Calculated properties

At the MACE-MPA-0+D3(BJ) (machine-learned potential) level, ordered Mg$_{0.5}$Cd$_{0.25}$Zn$_{0.25}$O in P3m1 (remark: without LO-TO splitting) shows a highest optical phonon frequency at Γ of 592 cm-1.